[r2SCAN+rVV10] amorphous Si3N4, surface groups: 4.3 NH2/nm² + 4.3 NH/nm², tris(acetylacetonato)ruthenium adsorbed on a full inhibitor layer of acetic acid (bound by AcOH + NH2* → C2H3O2* + NH3; 4.3 per nm²), in-plane cell area 1.16 nm² (remark: crowded by its periodic images; one patch of a glass that a learned potential made; the slab has a lower form): nearest-neighbour distance from the molecule's H to inhibitor O = 2.35 Å, precursor Ru height above the top non-hydrogen atom of the undisturbed layer = 2.8 Å, net molecular charge in the adsorbed state (Bader partitioning) = 0.00 e